DFT results

single antimony solute atom on a substitutional site 2.3 Å below the (111) surface of platinum
functional: rev-vdW-DF2
remark: this method missed its lab check on pure metals
substitution energy of Sb for Pt (Sb referenced to gas-phase SbH3 minus 3/2 H2, Pt to solid Pt): -2.42 eV
ΔE_seg (this site minus the equivalent site at 4.6 Å depth): -0.35 eV

reaction Ru(CH2CHCH2)2(cod)* → Ru(CH2CHCH2)(CH2CCH2)(cod)* + H* on Ru(0001), cod: 1,5-cyclooctadiene
functional: harmonic transition-state theory on RPBE//rev-vdW-DF2
remark: a bond is so stretched that an adsorbate may be little more than its pieces; it probably has a faster way to split
log10 k_b (s⁻¹ per site, unit coverages) at 300 °C: -3.6